DFT results

| Compound | Symmetry | Theory | Remark | Top optical phonon [cm⁻¹] |
|---|---|---|---|---|
| NiTi2O5 | C2/c, No. 15 | r²SCAN | without LO-TO splitting | 767 |